1. ordered BeSn₀.₅Ge₀.₅P₂ (space group No. 82): DFT (LDA) (remark: doubtful: it includes the strain energy of another functional's geometry) formation energy -0.25 eV per atom